[r2SCAN+rVV10] amorphous-phase MgAl2O4, one Kr atom, at rest in the lowest-energy site of one cell, centered 2.31 Å from the nearest atom of the pristine glass, shortest contact Kr–Mg 2.60 Å (remark: a learned potential made the glass; bonds of the glass change): Bader charge on Kr = -0.02 e, maximum host-atom displacement = 0.46 Å, energy cost of deforming the glass = 0.48 eV
[r2SCAN+rVV10//rev-vdW-DF2] deposition of HfSi2(s) from HfF4(g) and 8 SiH2I2(g), releasing 4 SiI4(g), 2 SiF2(g) and 8 H2(g) (remark: this method missed its lab check, putting depositions too far uphill): ΔEel for the reaction = 2.98 eV, thermodynamic driving force as ΔG of reaction at 200 °C, each gas at 1 bar = 0.64 eV, thermodynamic driving force as ΔG of reaction at 300 °C, each gas at 1 bar = 0.22 eV, thermodynamic driving force as ΔG of reaction at 400 °C, each gas at 1 bar = -0.22 eV
[HSE06 on r2SCAN geometries] amorphous In-Ga oxide (In:Ga = 1:5), O atom (bonded to 2 In and 2 Ga; 2.83 Å from the defect) at an O vacancy (charge 0; the missing O was bonded to 1 In and 2 Ga; nearest metals In at 1.4 Å, Ga at 1.5 Å, Ga at 2.5 Å, In at 3.4 Å and Ga at 3.6 Å) (remark: such values missed their lab check; a learned potential made the glass): ¹⁷O C_Q = 2.48 MHz
[CCSD(T)//ωB97X-D3(BJ)] ligand-exchange channel of the gas-phase Ta(CH3)3Cl2 + SiH3N(CH3)2 reaction leading to Ta(N(CH3)2)(CH3)3Cl + SiH3Cl (remark: not checked against measurements): H(products) − H(reactants) at 298 K = 14.1 kJ/mol
[r2SCAN ΔSCF on r2SCAN+rVV10 geometries] p(2×2) asymmetric-dimer phase of clean Si0.5Ge0.5(100), N atom (in C2H6N; bonded to 2 C, and to Si of the surface) of reacted HfCp(NMe2)3 (split into C9H17HfN2 (on Ge) and C2H6N (on Si)), adsorbed at an areal density of 0.82/nm² (remark: its lab check passed, but had no case like this; one random arrangement of the alloy; other products may be lower): N 1s BE (vs. E_vac of the adsorbate-free surface, one-point calibration to experiment) = 403.06 eV
[HSE06 hybrid DFT] beta-Si3N4, defect pair of substitutional hafnium on the silicon site and substitutional hafnium on the silicon site, charge -1, spin 1/2, about C1 symmetry, nucleus: Si with 4 N at 1.68 to 1.75 Å, 3.0 Å from the atom with the most spin: N↑ − N↓ in the atom's Voronoi cell = 0.072 electrons, PAW-sphere p spin population of the atom = 0.006 electrons, Nd↑ − Nd↓ in the atom's PAW sphere = 0.013 electrons
[HSE06 hybrid DFT] GaAl7N8 (Cm), substitutional gold on the gallium site, ordered alloy: upper limit of the stable charge-state range = 1 e, lower end of the stable charge-state range = -2 e
[r2SCAN+rVV10//rev-vdW-DF2] solid Mo(C6H8N)3 (C6H8N has SMILES Cc1ccc(C)[n-]1), P21/c molecular crystal with 8 formula units in the primitive unit cell (remark: the same calculation in rev-vdW-DF2 missed its lab check on differences between like compounds): energy of sublimation in the static-lattice approximation = 131.9 kJ/mol, subl. enthalpy (298 K, ΔE_static − 2RT approximation) = 127.0 kJ/mol